PBEsol+DMFT run on orthorhombic NbZr2C2 (space group Immm, orthorhombic) finished: theoretical Eg = 0.00 eV
HSE06+D3(BJ) run on trigonal SbS (space group P-3m1, trigonal) finished: theoretical Eg = 0.00 eV
HSE06 run on monoclinic Y2NiZnO6 (space group C2/m, monoclinic) finished: theoretical Eg = 2.38 eV
r2SCAN run on orthorhombic ScLiAlSn (space group Pmmm, orthorhombic), same cell size and shape as ScAgAlSn finished: theoretical Eg = 0.00 eV
HSE06 run on Si5Se5S (space group Cm), on the lattice of Ge5Se5S finished: theoretical Eg = 0.00 eV
B1WC run on Cd4Zn6TeS3Se6 (space group Pm) finished: theoretical Eg = 1.71 eV
HSE12 run on tetragonal Y2AuZn3 (space group P4mm, tetragonal) finished: theoretical Eg = 0.00 eV
HSE06 run on Li3N (space group P6/mmm) finished: theoretical Eg = 2.06 eV [experiment: band gap = 2.2 eV (300 K)]
PBEsol run on hexagonal MgCd5Se6 (space group P-62m, hexagonal) finished: theoretical Eg = 0.17 eV
LDA run on tetragonal MgVF6 (space group P4/mmm, tetragonal), P4/mmm ordering, 67% unlike pairs finished: theoretical Eg = 0.00 eV
HSEsol run on monoclinic ordered Al0.25Ga0.75SnS (space group Pm, monoclinic), at p = 3 GPa finished: theoretical Eg = 0.00 eV
mBJ+SOC run on tetragonal zircon bismuth vanadate (space group I41/amd, tetragonal), under biaxial strain of +2.4% in the (001) plane finished: theoretical Eg = 3.03 eV
HSE06 run on tetragonal ZrPt2Si2 (space group I4/mmm, tetragonal) finished: theoretical Eg = 0.00 eV
HSE06 run on NiIrPt4Al8 (space group P2/m) finished: theoretical Eg = 0.00 eV
PBE0 run on orthorhombic ordered Mo0.25W0.75Te2 (space group Imm2, orthorhombic), under biaxial strain of +1% in the (010) plane finished: theoretical Eg = 1.86 eV
HSE06 run on monoclinic Ag2Sb2MnSe6 (space group C2, monoclinic), C2 ordering, 44% unlike pairs finished: theoretical Eg = 0.00 eV